Within rev-vdW-DF2 with spin-orbit coupling, a bilayer of PtSSe (Se-Pt-S from the bottom) on PtS2 in AbC AcB stacking (sites lettered from the bottom, anions in capitals, strained to a common lattice) (remark: not checked against measurements) is found to have an E_VBM − E_vac (top-side vacuum, k at 0.25 of Γ→K) of -6.211 eV, a layer-projected weight of the valence band maximum (VBM) on layer 1 from the bottom of 34 %, a layer-projected weight of the valence band maximum (VBM) on layer 2 from the bottom of 66 %, a conduction-band minimum E_CBM at fractional position 0.50 along Γ→M, with the vacuum level above set to zero of -5.321 eV, a projected weight of the lowest-energy conduction band state on layer 1 from the bottom of 70 % and a projected weight of the lowest-energy conduction band state on layer 2 from the bottom of 30 %. Within optB86b-vdW, a bilayer of GaSe-type Ga2SSe (S-Ga-Ga-Se from the bottom) on PtSe2 in AbC AbbA stacking (sites lettered from the bottom, anions in capitals, strained to a common lattice) (remark: not checked against measurements) is found to have an E_v vs. top-surface vacuum level of -5.283 eV and a CBM energy referenced to the top-surface vacuum level of -4.059 eV. a bilayer of WSiGeN4 (N-Si-N-W-N-Ge-N from the bottom) in AbBcBbA CaAbAaC stacking (sites lettered from the bottom, anions in capitals) was studied in DFT-LDA (remark: not checked against measurements), where its E_v vs. top-surface vacuum level equals -5.676 eV and its CBM energy referenced to the top-surface vacuum level equals -4.688 eV. monolayer H-WTe2 on a polar monolayer of CuInP2S6 (√3×√3 on 1×1 cells, rotated by 30°, the polar layer strained to fit, the polar layer's dipole away from H-WTe2, which lies on its side without the Cu) was studied in rev-vdW-DF2 (remark: not checked against measurements), where its E_v vs. top-surface vacuum level equals -4.923 eV and its CBM energy referenced to the top-surface vacuum level equals -4.664 eV. Within r2SCAN+rVV10, a bilayer of GaSe-type GaInSe2 (Se-Ga-In-Se from the bottom) on SnSe2 in AbC AccA stacking (sites lettered from the bottom, anions in capitals, strained to a common lattice) (remark: not checked against measurements) is found to have an E_VBM − E_vac (top-side vacuum, k at 0.25 of Γ→K) of -6.238 eV, a layer-projected weight of the valence band maximum (VBM) on layer 1 from the bottom of 15 %, a layer-projected weight of the valence band maximum (VBM) on layer 2 from the bottom of 85 %, an E_CBM at M w.r.t. the vacuum above the top surface of -5.477 eV, a projected weight of the lowest-energy conduction band state on layer 1 from the bottom of 96 % and a projected weight of the lowest-energy conduction band state on layer 2 from the bottom of 4 %. Within optB86b-vdW, a bilayer of GaSe-type Ga2SeTe (Se-Ga-Ga-Te from the bottom) on ZrSe2 in AbC BaaB stacking (sites lettered from the bottom, anions in capitals, strained to a common lattice) (remark: not checked against measurements; rough, as the gap is nearly or fully closed) is found to have an E_v vs. top-surface vacuum level of -4.900 eV and a CBM energy referenced to the top-surface vacuum level of -4.872 eV. Within rev-vdW-DF2, a parallel bilayer of MgBr2 on HfSe2 in AbC BcA stacking (sites lettered from the bottom, anions in capitals, strained to a common lattice) (remark: not checked against measurements) is found to have an E_v vs. top-surface vacuum level of -5.674 eV and a CBM energy referenced to the top-surface vacuum level of -5.066 eV. Within rev-vdW-DF2, a bilayer of GaSe-type Ga2SSe (S-Ga-Ga-Se from the bottom) on H-MoTe2 in AbA CaaC stacking (sites lettered from the bottom, anions in capitals, strained to a common lattice) (remark: not checked against measurements) is found to have an E_v vs. top-surface vacuum level of -4.900 eV and a CBM energy referenced to the top-surface vacuum level of -3.941 eV. Within r2SCAN+rVV10, an antiparallel MgBr2/ZrSe2 heterobilayer with AbC BaC stacking (MgBr2 on top) (sites lettered from the bottom, anions in capitals, strained to a common lattice) (remark: not checked against measurements) is found to have an E_VBM(Γ) − E_vac (top side) of -5.940 eV, a layer-projected weight of the valence band maximum (VBM) on layer 1 from the bottom of 100 %, a layer-projected weight of the valence band maximum (VBM) on layer 2 from the bottom of 0.00 %, an E_CBM at M w.r.t. the vacuum above the top surface of -5.075 eV, a projected weight of the lowest-energy conduction band state on layer 1 from the bottom of 100 % and a projected weight of the lowest-energy conduction band state on layer 2 from the bottom of 0.00 %. the AbC BaC-stacked antiparallel heterobilayer of CdI2-type ZnBr2 (top) and HfSe2 (bottom) (sites lettered from the bottom, anions in capitals, strained to a common lattice) was studied in r2SCAN+rVV10 (remark: not checked against measurements), where its E_VBM(Γ) − E_vac (top side) equals -5.820 eV, its layer-projected weight of the valence band maximum (VBM) on layer 1 from the bottom equals 100 %, its layer-projected weight of the valence band maximum (VBM) on layer 2 from the bottom equals 0.00 %, its E_CBM at M w.r.t. the vacuum above the top surface equals -4.928 eV, its projected weight of the lowest-energy conduction band state on layer 1 from the bottom equals 99 % and its projected weight of the lowest-energy conduction band state on layer 2 from the bottom equals 1 %. Within r2SCAN+rVV10, a bilayer of GaSe-type GaInTe2 (Te-Ga-In-Te from the bottom) in AbbA CaaC stacking (sites lettered from the bottom, anions in capitals) (remark: not checked against measurements) is found to have an E_VBM − E_vac (top-side vacuum, k at 0.12 of Γ→K) of -5.338 eV, a layer-projected weight of the valence band maximum (VBM) on layer 1 from the bottom of 43 %, a layer-projected weight of the valence band maximum (VBM) on layer 2 from the bottom of 57 %, an E_CBM at M w.r.t. the vacuum above the top surface of -4.159 eV, a projected weight of the lowest-energy conduction band state on layer 1 from the bottom of 53 % and a projected weight of the lowest-energy conduction band state on layer 2 from the bottom of 47 %. Within HSE06 on r2SCAN+rVV10 geometries, SnSSe (Se/Sn/S, bottom to top) atop monolayer SnSe2, AbC AcB stacking (sites lettered from the bottom, anions in capitals, strained to a common lattice) (remark: not checked against measurements) is found to have a VBM vs. upper vacuum level (at 0.24 of Γ→M) of -6.732 eV, a layer-projected weight of the valence band maximum (VBM) on layer 1 from the bottom of 96 %, a layer-projected weight of the valence band maximum (VBM) on layer 2 from the bottom of 4 %, an E_CBM at M w.r.t. the vacuum above the top surface of -5.348 eV, a projected weight of the lowest-energy conduction band state on layer 1 from the bottom of 58 % and a projected weight of the lowest-energy conduction band state on layer 2 from the bottom of 42 %. a bilayer of α-In2Se3-type In2S3 (fourfold side down) on α-In2Se3-type In2S3 (fourfold side up) in AcBbA BcCaB stacking (at +2% biaxial strain, sites lettered from the bottom, anions in capitals) was studied in HSE06 on r2SCAN+rVV10 geometries (remark: not checked against measurements; a layer's own planes slip at some shifts, so it may keep its form only by symmetry), where its VBM vs. upper vacuum level (at 0.33 of Γ→M) equals -7.774 eV, its layer-projected weight of the valence band maximum (VBM) on layer 1 from the bottom equals 100 %, its layer-projected weight of the valence band maximum (VBM) on layer 2 from the bottom equals 0.00 %, its zone-center conduction-band minimum (CBM) measured from the upper-surface vacuum level equals -6.038 eV, its projected weight of the lowest-energy conduction band state on layer 1 from the bottom equals 46 % and its projected weight of the lowest-energy conduction band state on layer 2 from the bottom equals 55 %. a bilayer of ZrSSe (Se-Zr-S from the bottom) on SnSe2 in AbC AcB stacking (sites lettered from the bottom, anions in capitals, strained to a common lattice) was studied in optB86b-vdW (remark: not checked against measurements), where its E_v vs. top-surface vacuum level equals -5.848 eV and its CBM energy referenced to the top-surface vacuum level equals -5.297 eV. monolayer SnSSe on monolayer HfSe2, Se-Sn-S from the bottom, in AbC BcA stacking (sites lettered from the bottom, anions in capitals, strained to a common lattice) was studied in optB86b-vdW (remark: not checked against measurements), where its E_v vs. top-surface vacuum level equals -6.066 eV and its CBM energy referenced to the top-surface vacuum level equals -5.698 eV. Within HSE06 on r2SCAN+rVV10 geometries, a bilayer of ZrSSe (S-Zr-Se from the bottom) on ZrSSe (Se-Zr-S from the bottom) in AcB CbA stacking (sites lettered from the bottom, anions in capitals) (remark: not checked against measurements) is found to have an E_VBM(Γ) − E_vac (top side) of -6.464 eV, a layer-projected weight of the valence band maximum (VBM) on layer 1 from the bottom of 50 %, a layer-projected weight of the valence band maximum (VBM) on layer 2 from the bottom of 50 %, an E_CBM at M w.r.t. the vacuum above the top surface of -5.180 eV, a projected weight of the lowest-energy conduction band state on layer 1 from the bottom of 50 % and a projected weight of the lowest-energy conduction band state on layer 2 from the bottom of 50 %. monolayer ZrSSe on monolayer HfSe2, S-Zr-Se from the bottom, in AbC BcA stacking (sites lettered from the bottom, anions in capitals, strained to a common lattice) was studied in rev-vdW-DF2 (remark: not checked against measurements), where its E_v vs. top-surface vacuum level equals -5.730 eV and its CBM energy referenced to the top-surface vacuum level equals -5.457 eV. 4-layer GaSe with AbbA BccB CaaC BccB stacking (sites lettered from the bottom, anions in capitals) was studied in r2SCAN+rVV10 (remark: not checked against measurements), where its E_VBM − E_vac (top-side vacuum, k at 0.07 of Γ→K) equals -5.489 eV, its layer-projected weight of the valence band maximum (VBM) on layer 1 from the bottom equals 13 %, its layer-projected weight of the valence band maximum (VBM) on layer 2 from the bottom equals 35 %, its layer-projected weight of the valence band maximum (VBM) on layer 3 from the bottom equals 37 %, its layer-projected weight of the valence band maximum (VBM) on layer 4 from the bottom equals 14 % and its zone-center conduction-band minimum (CBM) measured from the upper-surface vacuum level equals -3.781 eV. an NbOI2-type monolayer of NbOI2 (at -2% strain along the halogen-bridged axis with the other axis held, relaxed from a polar start) was studied in DFT-LDA (remark: not checked against measurements; it has no polar well), where its E_v vs. top-surface vacuum level equals -5.432 eV and its CBM energy referenced to the top-surface vacuum level equals -4.762 eV. an AbbA BcA-stacked parallel MgBr2-on-GaSe heterobilayer (sites lettered from the bottom, anions in capitals, strained to a common lattice) was studied in HSE06 on r2SCAN+rVV10 geometries (remark: not checked against measurements), where its E_VBM − E_vac (top-side vacuum, k at 0.21 of Γ→K) equals -6.172 eV, its layer-projected weight of the valence band maximum (VBM) on layer 1 from the bottom equals 97 %, its layer-projected weight of the valence band maximum (VBM) on layer 2 from the bottom equals 3 %, its zone-center conduction-band minimum (CBM) measured from the upper-surface vacuum level equals -3.383 eV, its projected weight of the lowest-energy conduction band state on layer 1 from the bottom equals 98 % and its projected weight of the lowest-energy conduction band state on layer 2 from the bottom equals 2 %. Within PBEsol with spin-orbit coupling, an α-In2Se3-type monolayer of In2S2Se (S-In-S-In-Se from the bottom) (the polar form is the one with its fourfold metal below, in the reversed form with its fourfold metal above, on the polar form's lattice) (remark: not checked against measurements) is found to have a VBM vs. upper vacuum level (at 0.38 of Γ→M) of -5.441 eV and a zone-center conduction-band minimum (CBM) measured from the upper-surface vacuum level of -4.014 eV. the SnS-type monolayer Si2SSe with Si and S in the upper half and Si and Se in the lower half (relaxed from a polar start) was studied in r2SCAN meta-GGA (remark: not checked against measurements; another form is lower than the polar one), where its E_v vs. top-surface vacuum level equals -5.436 eV and its CBM energy referenced to the top-surface vacuum level equals -3.901 eV. an α-In2Se3-type monolayer of In2SeTe2 (Se-In-Te-In-Te from the bottom) (the polar form is the one with its fourfold metal below, in the reversed form with its fourfold metal above, on the polar form's lattice) was studied in HSE06 on r2SCAN+rVV10 geometries (remark: not checked against measurements), where its VBM vs. upper vacuum level (at 0.09 of Γ→M) equals -4.946 eV and its zone-center conduction-band minimum (CBM) measured from the upper-surface vacuum level equals -3.655 eV. Within rev-vdW-DF2, a bilayer of WSiGeN4 (N-Ge-N-W-N-Si-N from the bottom) on WSi2N4 in AbBcBbA CbBaBbC stacking (sites lettered from the bottom, anions in capitals, strained to a common lattice) (remark: not checked against measurements) is found to have an E_v vs. top-surface vacuum level of -4.741 eV and a CBM energy referenced to the top-surface vacuum level of -3.408 eV.